Within TM, a sheet of Po3Bi2 is found to have an electron affinity χ of 4.35 eV.
TiPt$_2$Se$_3$S$_3$ (R$\bar{3}$, #148) (2 + 2 superlattice) was studied in r²SCAN+D3(BJ), where its ΔH$_f$ equals -0.73 eV/atom.
Within SOGGA, CoNiSi2 (Pmn21) (2 + 2 superlattice) is found to have a calculated energy band gap of 0.00 eV.
Within MS-B86bl, Sn2Bi2Te3Se3 (Pm) (1 + 1 superlattice) is found to have a density of states within about 0.4 eV of the Fermi energy of 0.389 states/eV per atom.